{"compound": "monoclinic Ca₂Pt₂In₃Ge", "space_group": "Cm", "method": "r2SCAN meta-GGA", "Pt 5d electron count per atom (filled states)": 9.1, "centre of gravity of the occupied Pt 5d states with respect to the Fermi energy [eV]": -3.48, "In 5s electron count per atom (filled states)": 1.2, "centre of gravity of the occupied In 5s states with respect to the Fermi energy [eV]": -5.83, "In 5p electron count per atom (filled states)": 2.4, "centre of gravity of the occupied In 5p states with respect to the Fermi energy [eV]": -3.00}
{"compound": "hexagonal GdZn₃As₃", "space_group": "P6₃/mmc", "method": "r2SCAN meta-GGA", "average Bader volume of Gd [Å3]": 17.7, "average Bader volume of Zn [Å3]": 15.7, "average Bader volume of As [Å3]": 28.6}
{"compound": "Rb4K2BiSb", "space_group": "P-6m2", "system": "121Sb Mössbauer spectrum", "method": "r2SCAN+rVV10", "Sb isomer shift relative to InSb [mm/s]": 0.84, "electric quadrupole interaction parameter eQV_zz for antimony [mm/s]": -0.98, "zz component of the Sb electric-field-gradient tensor in its principal axis system [×10²¹ V/m²]": 2.25, "asymmetry parameter η of the Sb EFG tensor": 0.00}
{"compound": "rhombohedral NaCa₃RuO₆", "space_group": "R3̄c", "method": "r2SCAN meta-GGA", "mean combined spin moment of each Ru atom and the polarization it induces [Bohr magnetons]": 2.93}